dinickel silicide (I4/mmm)
functional: RPA on RPBE's orbitals, for r²SCAN's lowest face
surface energy in the random phase approximation: 1.70 J m-2

ZrNbN₂ (zirconium niobium nitride) (P4/mmm)
functional: RPA on RPBE's orbitals, for r²SCAN+rVV10's lowest face
surface energy in the random phase approximation: 1.69 J m-2

Th₃TlC (thorium thallium carbide) (Pm3̄m)
functional: RPA on RPBE's orbitals, for r²SCAN+rVV10's lowest face
surface energy in the random phase approximation: 1.21 J m-2

ZrP (Fm-3m)
functional: RPA on RPBE's orbitals, for r²SCAN's lowest face
surface energy in the random phase approximation: 1.04 J m-2

Sr₂IrO₃ (strontium iridium oxide) (Immm)
functional: RPA on RPBE's orbitals, for r²SCAN's lowest face
surface energy in the random phase approximation: 0.86 J m-2

SrZr₃N₄ (strontium zirconium nitride) (Pm3̄m)
functional: RPA on RPBE's orbitals, for r²SCAN+rVV10's lowest face
surface energy in the random phase approximation: 0.90 J m-2

ZrS (P63/mmc)
functional: RPA on RPBE's orbitals, for r²SCAN+rVV10's lowest face
surface energy in the random phase approximation: 1.52 J m-2

L21 Cu₂TiAl
functional: RPA on RPBE's orbitals, for r²SCAN's lowest face
surface energy in the random phase approximation: 2.08 J m-2

hR24-tungsten triboride
functional: RPA on RPBE's orbitals, for r²SCAN+rVV10's lowest face
surface energy in the random phase approximation: 3.14 J m-2

hexagonal zinc metatitanate
functional: RPA on RPBE's orbitals, for r²SCAN+rVV10's lowest face
surface energy in the random phase approximation: 0.69 J m-2

dinickel boride (I4/mcm)
functional: RPA on RPBE's orbitals, for r²SCAN's lowest face
surface energy in the random phase approximation: 2.52 J m-2

intermetallic YAg₂ (I4/mmm)
functional: RPA on RPBE's orbitals, for r²SCAN's lowest face
surface energy in the random phase approximation: 1.25 J m-2